| formula | space group | case | functional | remark | result |
|---|---|---|---|---|---|
| Fe5GaCd2 | P4/mmm | on the lattice of Fe5GaAl2 | PBEsol+DMFT | - | largest lasting moment of a d shell in the paramagnet 2.281 μB; largest instantaneous moment of a d shell 2.554 μB |
| MgMn2NP | Cmcm | - | PBEsol+DMFT | - | largest lasting moment of a d shell in the paramagnet 0.670 μB; largest instantaneous moment of a d shell 2.065 μB; mass enhancement of the quasiparticles 1.749 |
| TaNiGa | Cmcm, #63 | - | PBEsol+DMFT | - | largest lasting moment of a d shell in the paramagnet 0.050 μB; largest instantaneous moment of a d shell 1.008 μB; mass enhancement of the quasiparticles 1.130 |
| CoPd4Ni8 | C2/m, #12 | - | PBEsol+DMFT | - | largest lasting moment of a d shell in the paramagnet 1.681 μB; largest instantaneous moment of a d shell 1.904 μB |
| vanadium(IV) sulfide (VS2) | R3m, #160 | at 0.5 GPa | PBEsol+DMFT | - | largest lasting moment of a d shell in the paramagnet 0.459 μB; largest instantaneous moment of a d shell 1.804 μB; mass enhancement of the quasiparticles 1.467 |
| Ta4NbC4 | I4/m, #87 | - | PBEsol+DMFT | - | largest lasting moment of a d shell in the paramagnet 0.121 μB; largest instantaneous moment of a d shell 1.679 μB; mass enhancement of the quasiparticles 1.037 |
| Ti2TaVN2 | P4mm, #99 | ε_biax = -1% in the (100) plane | PBEsol+DMFT | - | largest lasting moment of a d shell in the paramagnet 0.214 μB; largest instantaneous moment of a d shell 1.824 μB; mass enhancement of the quasiparticles 1.206 |
| Hf3TiBi2As2 | P-6m2 | - | PBEsol+DMFT | - | largest lasting moment of a d shell in the paramagnet 0.131 μB; largest instantaneous moment of a d shell 1.663 μB; mass enhancement of the quasiparticles 1.100 |
| FePt2Pd6 | C2/m | - | PBEsol+DMFT | - | largest lasting moment of a d shell in the paramagnet 3.040 μB; largest instantaneous moment of a d shell 3.140 μB |
| AuNbS3 | P21/m, #11 | - | PBEsol+DMFT | - | largest lasting moment of a d shell in the paramagnet 0.000 μB; largest instantaneous moment of a d shell 1.634 μB |
| TiMnIrNi | P42/mmc, #131 | using the TiMnIrRu cell parameters | PBEsol+DMFT | - | largest lasting moment of a d shell in the paramagnet 3.662 μB; largest instantaneous moment of a d shell 3.805 μB |
| Cr2NiAg | P4/mmm | on the lattice of Cr2NiCu | PBEsol+DMFT | - | largest lasting moment of a d shell in the paramagnet 0.607 μB; largest instantaneous moment of a d shell 2.129 μB; mass enhancement of the quasiparticles 1.577 |
| La2Cu2Se5 | P42/m, #84 | - | PBEsol+DMFT | - | largest lasting moment of a d shell in the paramagnet 0.011 μB; largest instantaneous moment of a d shell 0.301 μB; mass enhancement of the quasiparticles 1.001 |
| VW3 | Immm, #71 | ε_biax = -2.4% in the (010) plane | PBEsol+DMFT | - | largest lasting moment of a d shell in the paramagnet 0.075 μB; largest instantaneous moment of a d shell 1.775 μB; mass enhancement of the quasiparticles 1.066 |
| TiSCl | C2/m, #12 | - | PBEsol+DMFT | - | largest lasting moment of a d shell in the paramagnet 0.370 μB; largest instantaneous moment of a d shell 1.518 μB; mass enhancement of the quasiparticles 1.475 |
| KTiTe2 | R3m, #160 | - | PBEsol+DMFT | - | largest lasting moment of a d shell in the paramagnet 0.768 μB; largest instantaneous moment of a d shell 1.662 μB; mass enhancement of the quasiparticles 1.813 |
| MnAl2TiO6 | R3 | -1% biaxial strain in the (0001) plane | PBEsol+DMFT | not the ground state | largest lasting moment of a d shell in the paramagnet 4.813 μB; largest instantaneous moment of a d shell 4.832 μB |
| Ca2In3MnS8 | R-3m, #166 | - | PBEsol+DMFT | - | largest lasting moment of a d shell in the paramagnet 4.106 μB; largest instantaneous moment of a d shell 4.210 μB |
| LiMoPO | Pmma, #51 | ε_biax = -1.2% in the (100) plane | PBEsol+DMFT | - | largest lasting moment of a d shell in the paramagnet 0.612 μB; largest instantaneous moment of a d shell 1.837 μB; mass enhancement of the quasiparticles 1.567 |
| D022 vanadium trialuminide | - | ε_biax = +2% in the (110) plane | PBEsol+DMFT | - | largest lasting moment of a d shell in the paramagnet 0.202 μB; largest instantaneous moment of a d shell 1.863 μB; mass enhancement of the quasiparticles 1.278 |
| La3Fe2O3P2 | I4/mmm | +3% shear strain between [100] and [001] | PBEsol+DMFT | - | largest lasting moment of a d shell in the paramagnet 0.232 μB; largest instantaneous moment of a d shell 1.569 μB; mass enhancement of the quasiparticles 1.265 |
| Ni2AgS4 | P2/m | at 9 GPa | PBEsol+DMFT | - | largest lasting moment of a d shell in the paramagnet 0.086 μB; largest instantaneous moment of a d shell 1.112 μB; mass enhancement of the quasiparticles 1.147 |
| TiFeCoSi | P42/mmc, #131 | - | PBEsol+DMFT | - | largest lasting moment of a d shell in the paramagnet 0.238 μB; largest instantaneous moment of a d shell 1.671 μB; mass enhancement of the quasiparticles 1.365 |
| TiIr2B4 | Immm, #71 | using the TiCo2B4 cell parameters | PBEsol+DMFT | - | largest lasting moment of a d shell in the paramagnet 0.043 μB; largest instantaneous moment of a d shell 1.569 μB; mass enhancement of the quasiparticles 1.022 |